Calculated properties

Bi2TeO6 (010) (Cmce) with a ScGe (111) (Cmcm) overlayer | r2SCAN+rVV10 (remark: this method failed a lab check: work of separation) | work per unit area to separate the interface into two free surfaces: 3.47 J/m²
BeTe (110) (F-43m) with an Ag2GeS3 (100) (Cmc21) overlayer | r2SCAN+rVV10 | work per unit area to separate the interface into two free surfaces: 0.250 J/m² | shortest interatomic distance across the interface: 2.12 angstrom | interfacial dipole energy: -0.335 eV